| Compound | Symmetry | Method | C_abs/V of a small sphere in water (400–700 nm) [μm²/μm³] | C_abs/V of a small sphere in water (700–1350 nm) [μm²/μm³] |
|---|---|---|---|---|
| ScZrGa3 | Cmcm | r2SCAN meta-GGA | 13 | 5.6 |
| La2Ag3Au2 | C2/m, monoclinic | r2SCAN meta-GGA | 24 | 6.5 |
| VMoZn4 | F-43m | r2SCAN meta-GGA | 8.8 | 2.9 |
| Ca8MgPt2 | C2/m, monoclinic | r2SCAN meta-GGA | 52 | 6.1 |
| ZrAuZn4 | P6/mmm, hexagonal | r2SCAN meta-GGA | 17 | 6.2 |
| HfZrBiP | P-6m2, hexagonal | r2SCAN meta-GGA | 12 | 5.6 |
| BaCa4Mg5 | P4/mmm, tetragonal | r2SCAN meta-GGA | 35 | 8.1 |
| Ni2CuZn | P4/mmm | r2SCAN meta-GGA | 18 | 5.2 |